Crystal, Space group, System, Theory, Remark, Result
WCrO4, Cmmm, +0.5% uniaxial strain along [001], MACE-MPA-0 (machine-learned potential), doubtful: it relaxed to a cell whose proportions differ from the given one's by over 8%, cell volume per atom 11 Å³/atom
GeBiSbTe₄, I4̄m2, -, optB88-vdW, -, E_f 0.0 eV/atom